compound, space group, system, functional, result
CF2Sc2, #164, P_C, r2SCAN+rVV10 with HSE06 band edges, number of unpaired electrons per defect of charge +1 0.00; number of unpaired electrons per defect of charge 0 1
AgInMg2Te4, #121, In_Mg, r2SCAN+rVV10 with HSE06 band edges, number of unpaired electrons per defect of charge +1 0.00; number of unpaired electrons per defect of charge 0 1; number of unpaired electrons per defect of charge -1 0.00
As6Ca5Sn2, #55, As_i, r2SCAN+rVV10 with HSE06 band edges, number of unpaired electrons per defect of charge 0 1; number of unpaired electrons per defect of charge -1 0.00
brookite (O2Ti), -, Ga_Ti, r2SCAN with HSE06 band edges, number of unpaired electrons per defect of charge +2 1; number of unpaired electrons per defect of charge +1 0.00; number of unpaired electrons per defect of charge -1 0.00